{"formula": "AuPd3Hf2", "sg": "P4mm", "xc": "DFT-r2SCAN", "D(E_F) [per eV per atom]": 0.29}
{"formula": "ordered Cs1.5K0.5CoBr4", "sg": "P-3m1", "xc": "DFT-HSE06", "calculated bandgap [eV]": 4.21}
{"formula": "Y4Sb3Se", "sg": "Cmmm", "xc": "r2SCAN+rVV10", "Se-site V_zz [×10²¹ V/m²]": 2.05, "EFG asymmetry parameter η at the Se site": 0.06}
{"formula": "Pu2K3O5F2", "sg": "P-1", "xc": "r2SCAN+U", "number of electrons in occupied 2p states per O atom": 4.7, "oxygen 2p band centre (filled states only, valence band top at zero) [eV]": -2.46, "number of electrons in occupied 2p states per F atom": 5.6, "fluorine 2p band centre (filled states only, valence band top at zero) [eV]": -4.26}
{"formula": "In2Na2SiS6", "sg": "Cc", "xc": "DFT-r2SCAN", "conduction-band effective mass at 4° from the normal to the (001) plane [mₑ]": 0.38, "effective mass m_n* for electrons 4° away from the a axis [mₑ]": 0.43, "electron effective mass along b [mₑ]": 0.47}
{"formula": "Sn2AgTeSe2", "sg": "Cmc2_1", "xc": "r2SCAN+rVV10", "ρλ product along the least favorable axis [×10⁻¹⁶ Ω m²]": 129}
{"formula": "Fe5La2Si4", "sg": "Fmmm", "xc": "DFT-r2SCAN", "remark": "metallic, and in good metals electrons carry most of the heat", "Pugh ratio (K/G)": 1.81, "longitudinal acoustic velocity [km s⁻¹]": 5.41, "shear-wave speed c_s [km s⁻¹]": 3.06, "average elastic wave velocity v_m [km s⁻¹]": 3.40, "Debye temp. [K]": 396, "minimum phonon thermal conductivity [W m-1 K-1]": 0.98}
{"formula": "Cu3Mo2O8(OH)2", "sg": "P21/c", "xc": "DFT-r2SCAN", "modulus of rigidity [GPa]": 31.3, "E-modulus [GPa]": 78.6, "Poisson ratio": 0.26, "density ρ [g cm⁻³]": 4.33, "bulk modulus [GPa]": 50.5, "elastic anisotropy index Aᵁ": 0.43, "observed": "density = 4.26 g/cm³ (lindgrenite, single crystal, measured specific gravity)"}
{"formula": "Sc3Sn", "sg": "Pm-3m", "case": "119Sn Mössbauer spectrum", "xc": "DFT-r2SCAN", "δ_IS (Sn, rel. to CaSnO3 or SnO2) [mm/s]": 1.57, "quadrupolar splitting for Sn [mm/s]": 0.00}
{"formula": "C2H2Cl2Cu2N3", "sg": "Pnna", "xc": "DFT-HSE06", "calculated minimum direct energy gap [eV]": 1.71}
{"formula": "Zn4CrSc", "sg": "F-43m", "xc": "DFT-r2SCAN", "free-carrier plasma frequency [eV]": 2.98, "square root of the mean-square Fermi velocity [×10⁵ m/s]": 4.84, "ρλ [×10⁻¹⁶ Ω m²]": 28.5, "spin polarization of the current [%]": -96}
{"formula": "C16H11Cl4CsO6", "sg": "P-1", "xc": "r2SCAN+rVV10", "electron effective mass [mₑ]": 4.40}
{"formula": "TlAlSe2", "sg": "I4/mcm", "xc": "r2SCAN+rVV10", "Se-site V_zz [×10²¹ V/m²]": 9.17, "EFG asymmetry parameter η at the Se site": 0.86}
{"formula": "Rh2CuSb", "sg": "Fm-3m", "xc": "DFT-r2SCAN", "number of electrons in occupied 5p states per Sb atom": 3.2, "barycentre of the filled part of the Sb 5p band referenced to the Fermi energy [eV]": -5.46}
{"formula": "In2Ag2GeS6", "sg": "Cc", "xc": "DFT-r2SCAN", "modulus of rigidity [GPa]": 17.3, "E-modulus [GPa]": 44.8, "Poisson ratio": 0.30, "density ρ [g cm⁻³]": 4.54, "bulk modulus [GPa]": 36.6, "elastic anisotropy index Aᵁ": 0.32, "observed": "density = 4.6604 g/cm³ (monoclinic, calculated from X-ray cell, X-ray diffraction)"}
{"formula": "CrBiO3", "sg": "P2_1/c", "xc": "r2SCAN+U", "mean net atomic charge of Bi from Bader analysis [e]": 1.86, "mean net atomic charge of Cr from Bader analysis [e]": 1.87, "mean net atomic charge of O from Bader analysis [e]": -1.24}